DFT results

Compound	Space group	Case	Theory	Result
ZrNi2Si2	I4/mmm, No. 139	biaxially strained by +2% in the (100) plane, cell otherwise fixed	PBEsol	density of states N(E) averaged over approximately EF ± 0.2 eV 0.625 states/eV per atom; strain energy 13.83 meV/atom; average in-plane stress (σxx + σyy)/2 (tensile > 0) 7.885 GPa
Ni3Bi	I4/mmm	-	LDA	density of states N(E) averaged over approximately EF ± 0.2 eV 0.863 states/eV per atom; Fermi velocity averaged over the Fermi surface 3.340 10⁵ m/s
NbNi5	F-43m	-	HSE06	density of states N(E) averaged over approximately EF ± 0.2 eV 0.399 states/eV per atom
MgScS2	R-3m, No. 166	-	HSE12s	density of states N(E) averaged over approximately EF ± 0.2 eV 0.342 states/eV per atom; Fermi velocity averaged over the Fermi surface 5.630 10⁵ m/s; GH 59.98 GPa; Hill Young's modulus EH 148.2 GPa; elastic constant C11 172.5 GPa; elastic constant C12 51.56 GPa
Rh5Cu2	Immm, No. 71	[001] axis strained uniaxially by -1.2%	HSE12s	density of states N(E) averaged over approximately EF ± 0.2 eV 0.731 states/eV per atom; strain energy 1.607 meV/atom; σ (uniaxial, tension positive) -3.353 GPa
SnTe2	P63mc, No. 186	[0001] axis strained uniaxially by +3%	rev-vdW-DF2	density of states N(E) averaged over approximately EF ± 0.2 eV 0.587 states/eV per atom; strain energy 2.708 meV/atom; σ (uniaxial, tension positive) 0.893 GPa
MoN	Pnma	-	AM05	density of states N(E) averaged over approximately EF ± 0.2 eV 0.395 states/eV per atom
Zr4N3	Cmmm, No. 65	+2.4% (001) biaxial strain	OFR2	density of states N(E) averaged over approximately EF ± 0.2 eV 0.452 states/eV per atom
AgZn5	F-43m, No. 216	-	r2SCAN	density of states N(E) averaged over approximately EF ± 0.2 eV 0.274 states/eV per atom
FeCoPtAu5	Pmm2	-	HSEsol	density of states N(E) averaged over approximately EF ± 0.2 eV 0.305 states/eV per atom; electron spin polarization in an energy window around EF -26.85 %; largest local magnetic moment (spin contribution) 3.458 μB
Cd3BaO4	Cmmm	-	WC	density of states N(E) averaged over approximately EF ± 0.2 eV 0.158 states/eV per atom
Ba2CaTaO6	C2/m, No. 12	-	WC	density of states N(E) averaged over approximately EF ± 0.2 eV 0.934 states/eV per atom
Y4IrSe3	Cmmm, No. 65	-	TM	density of states N(E) averaged over approximately EF ± 0.2 eV 0.656 states/eV per atom
Fe2Pt7	P-31m, No. 162	[0001] axis strained uniaxially by +1%	MS2	density of states N(E) averaged over approximately EF ± 0.2 eV 0.829 states/eV per atom; electron spin polarization in an energy window around EF -21.80 %; largest local magnetic moment (spin contribution) 3.250 μB
Ba2TaPt4Si3	P-4m2, No. 115	-	r2SCAN+SOC	density of states N(E) averaged over approximately EF ± 0.2 eV 0.545 states/eV per atom
Mg3Pd4Ga2	P-3m1	-	PBEsol	density of states N(E) averaged over approximately EF ± 0.2 eV 0.366 states/eV per atom